With r²SCAN+rVV10, we obtain for AgSe2O5 in C2/c a NN Se–O separation of 1.67 angstrom and a NN Ag–O separation of 2.12 angstrom.
With r²SCAN+rVV10, we obtain for cotunnite-type EuCl2 a NN Eu–Cl separation of 2.88 angstrom.
With r²SCAN+rVV10, we obtain for UO2Br in Cmcm a NN U–O separation of 2.06 angstrom and a NN U–Br separation of 2.95 angstrom.
Calculations on Ge5As2Te8 in P-3m1 with r²SCAN+rVV10 yield a NN As–Te separation of 2.84 angstrom and a NN Ge–Te separation of 2.93 angstrom.
Calculations on RuBr3 in P63/mcm with r²SCAN+rVV10 yield a NN Ru–Br separation of 2.50 angstrom.
With DFT (r2SCAN), we obtain for Dy3GaS6 in Cmc2_1 a NN Ga–S separation of 2.26 angstrom and a NN Dy–S separation of 2.67 angstrom.
With DFT (r2SCAN), we obtain for SrAlGeH in P3m1 a NN Al–H separation of 1.73 angstrom, a NN Al–Ge separation of 2.50 angstrom and a NN Sr–H separation of 2.51 angstrom.
Calculations on BiSiTe3 in R-3 with r²SCAN+rVV10 yield a nearest-neighbour spacing d(Si–Si) of 2.31 angstrom, a NN Si–Te separation of 2.52 angstrom and a NN Bi–Te separation of 3.16 angstrom.
Calculations on BaLaO in P4/nmm with r²SCAN+rVV10 yield a NN La–O separation of 2.38 angstrom and a nearest-neighbour spacing d(Ba–Ba) of 4.18 angstrom.
Calculations on PdB2O4 in I-42d with DFT (r2SCAN) yield a NN B–O separation of 1.45 angstrom and a NN Pd–O separation of 1.98 angstrom.
With r²SCAN+U, we obtain for Sr2CoTaO6 in Fm-3m a NN Co–O separation of 1.92 angstrom, a NN Ta–O separation of 1.97 angstrom and a NN Sr–O separation of 2.75 angstrom.
With DFT (r2SCAN), we obtain for SrNb2O6 in P-31m a NN Nb–O separation of 1.99 angstrom and a NN Sr–O separation of 2.55 angstrom.
With r²SCAN+U, we obtain for Na2TiCl4 in Pbam a NN Ti–Cl separation of 2.55 angstrom and a NN Na–Cl separation of 2.80 angstrom.
With r²SCAN+U, we obtain for O′3-type Na3Co2SbO6 a NN Sb–O separation of 2.01 angstrom, a NN Co–O separation of 2.14 angstrom and a NN Na–O separation of 2.34 angstrom.
With r²SCAN+rVV10, we obtain for Gd6NiTe2 in P-62m a NN Gd–Ni separation of 2.81 angstrom and a NN Gd–Te separation of 3.23 angstrom.
With r²SCAN+rVV10, we obtain for SrInAlTe4 in P4/nbm a NN Al–Te separation of 2.65 angstrom, a NN In–Te separation of 2.80 angstrom and a NN Sr–Te separation of 3.48 angstrom.
Calculations on Sc4As3Te in Cmmm with DFT (r2SCAN) yield a NN Sc–As separation of 2.68 angstrom and a NN Sc–Te separation of 2.89 angstrom.
Calculations on BiCuOS in P4/nmm with DFT (r2SCAN) yield a NN Bi–O separation of 2.31 angstrom and a NN Cu–S separation of 2.40 angstrom.
With r²SCAN+rVV10, we obtain for beta-Cu2HgI4 a NN Cu–I separation of 2.60 angstrom and a NN Hg–I separation of 2.83 angstrom.
Calculations on KPb2I5 in I4/mcm with r²SCAN+rVV10 yield a NN Pb–I separation of 3.14 angstrom and a NN K–I separation of 3.76 angstrom.
Calculations on YAgS2 in P3m1 with DFT (r2SCAN) yield a NN Ag–S separation of 2.47 angstrom and a NN Y–S separation of 2.70 angstrom.
With DFT (r2SCAN), we obtain for Sr4AlRuO8 in Cmmm a NN Al–O separation of 1.91 angstrom, a NN Ru–O separation of 1.93 angstrom and a NN Sr–O separation of 2.47 angstrom.
Calculations on Nd2MgRuO6 in P2_1/c with DFT (r2SCAN) yield a NN Ru–O separation of 1.98 angstrom, a NN Mg–O separation of 2.04 angstrom and a NN Nd–O separation of 2.36 angstrom.
With r²SCAN+rVV10, we obtain for SnGeS3 in P2_1/c a NN Ge–S separation of 2.20 angstrom and a NN Sn–S separation of 2.63 angstrom.
Calculations on BaSn2IF5 in Pmma with r²SCAN+rVV10 yield a NN Sn–F separation of 2.07 angstrom, a NN Ba–F separation of 2.66 angstrom and a NN I–F separation of 3.57 angstrom.
Calculations on cubic pyrochlore Y2Ge2O7 with DFT (r2SCAN) yield a NN Ge–O separation of 1.91 angstrom and a NN Y–O separation of 2.15 angstrom.
Calculations on defect chalcopyrite HgAl2Se4 with DFT (r2SCAN) yield a NN Al–Se separation of 2.40 angstrom and a NN Hg–Se separation of 2.68 angstrom.
Calculations on CoS2O6F2 in P-3 with r²SCAN+U+rVV10 yield a NN S–O separation of 1.45 angstrom, a NN S–F separation of 1.56 angstrom and a NN Co–O separation of 2.08 angstrom.
Calculations on CaMnSiO4 in Pnma with r²SCAN+U yield a NN Si–O separation of 1.62 angstrom, a NN Mn–O separation of 2.17 angstrom and a NN Ca–O separation of 2.30 angstrom.
With DFT (r2SCAN), we obtain for Ti3SiN4 in Pm-3m a NN Si–N separation of 2.11 angstrom and a NN Ti–N separation of 2.11 angstrom.
With DFT (r2SCAN), we obtain for KNa2AuO2 in Pnnm a NN Au–O separation of 2.01 angstrom, a NN Na–O separation of 2.23 angstrom and a NN K–O separation of 2.81 angstrom.
With DFT (r2SCAN), we obtain for CuIn4SbS8 in R3m a NN Cu–S separation of 2.37 angstrom, a NN In–S separation of 2.47 angstrom and a NN Sb–S separation of 2.67 angstrom.